SnAuScS2Se(010) surface [Cmcm], 7.0 Å thick film | HSE06 hybrid DFT | computed E_g (direct) 2.788 eV
AlAgSe2 [P3m1] | SCAN | computed E_g (direct) 1.499 eV [lab value: AlAgSe2 (chalcopyrite, I-42d): band gap = 2.55 eV]
PdFr2H6 [Fm-3m] | HSE06 hybrid DFT | computed E_g (direct) 4.412 eV
BiKSeTe(11-20) surface [R3m], 4.4 Å thick film | HSE06 hybrid DFT | computed E_g (direct) 2.634 eV
Hg3STe2(100) surface [Imm2], 8.9 Å thick film | DFT (PBEsol) | computed E_g (direct) 0.707 eV
Cs5AuBr4 [I4/mmm] | SCAN+rVV10 | computed E_g (direct) 3.282 eV
KHSe3(001) surface [P-1], 6.3 Å thick film | HSE06 hybrid DFT | computed E_g (direct) 2.410 eV
Hf2S3Se [Pm] | HSE06+D3 | computed E_g (direct) 1.737 eV